Computed values

At the r2SCAN on HSE06 geometries level, Y-site Mn in C-type Y2O3 (charge +1, spin 3/2, on the Y site with 6 O at a mean 2.28 Å, about S6 symmetry, nucleus: Mn with 6 O at 1.99 to 2.00 Å, part of the defect and with the most spin) (remark: transition-metal guests' couplings missed their lab check; the orbital term is left out, and may be large) shows a ⁵⁵Mn isotropic hyperfine coupling constant of -108 MHz and a ⁵⁵Mn anisotropic hyperfine coupling b (A∥ = a + 2b) of 6.09 MHz. At the hybrid DFT (HSE06) level, a Mn substitutional in cubic C [Fd-3m] (charge +1, spin 1, about C3v symmetry, nucleus: Mn with 12 C at 1.77 to 2.56 Å, part of the defect and with the most spin) (remark: transition-metal guests' couplings missed their lab check; the orbital term is left out, and may be large) shows a ⁵⁵Mn isotropic hyperfine coupling constant of -17.4 MHz and a ⁵⁵Mn anisotropic hyperfine coupling b (A∥ = a + 2b) of 1.15 MHz. According to r2SCAN on HSE06 geometries, As on N's site next to Mn on Ga's site in wurtzite GaN [P63mc] (charge +1, spin 3/2, about Cs symmetry, nucleus: Mn with 3 N at 1.89 to 1.90 Å and 1 As at 2.28 Å, part of the defect and with the most spin) (remark: transition-metal guests' couplings missed their lab check; the orbital term is left out, and may be large) has a ⁵⁵Mn isotropic hyperfine coupling constant of -42.2 MHz and a ⁵⁵Mn anisotropic hyperfine coupling b (A∥ = a + 2b) of -7.02 MHz. According to hybrid DFT (HSE06), a Mn_Ti center in anatase titanium dioxide [I41/amd, no. 141] (charge +1, spin 2, about Cs symmetry, nucleus: Mn with 6 O at 1.84 to 1.94 Å, part of the defect and with the most spin) (remark: transition-metal guests' couplings missed their lab check; a lower, rearranged state exists; a state with opposed spins is lower; the ground state is unsure; the orbital term is left out, and may be large) has a ⁵⁵Mn isotropic hyperfine coupling constant of -103 MHz and a ⁵⁵Mn anisotropic hyperfine coupling b (A∥ = a + 2b) of 2.07 MHz. At the hybrid DFT (HSE06) level, a Mn_Sn center in rutile tin dioxide [P42/mnm, no. 136] (charge +1, spin 2, about C2v symmetry, nucleus: Mn with 6 O at 1.85 to 2.05 Å, part of the defect and with the most spin) (remark: transition-metal guests' couplings missed their lab check; the orbital term is left out, and may be large) shows a ⁵⁵Mn isotropic hyperfine coupling constant of -100 MHz and a ⁵⁵Mn anisotropic hyperfine coupling b (A∥ = a + 2b) of 4.16 MHz.